Computed values

When CsCu3SeS2 in P42/mmc is calculated with r²SCAN, from the optical spectrum, the conduction-electron plasma energy is 2.66 eV.
We ran hybrid DFT (HSE06) on NaMgAs in #129 and found that its computed bandgap energy is 1.82 eV.
When Co2Ga3 in P-3m1 is calculated with r²SCAN, for the best-conducting or the mean polarisation (remark: above a zero of ε1 at 1.91 eV that is too damped to count), the lowest plasmon energy for the electric field along the most conductive direction or averaged over directions is 16.09 eV.
When CsPdTe in #62 is calculated with DFT (PBEsol), the theoretical density is 5.79 g/cm^3, the decomposition energy (negative if stable) is 15 meV/atom and the DOS(E_F) is 0.30 per eV per atom.